DFT results

When the (010) surface of MnP-type NiSi (Pnma) (8.4 Å film) is calculated with PET-OMat-S (machine-learned potential), the surface energy is 1.7 J m-2.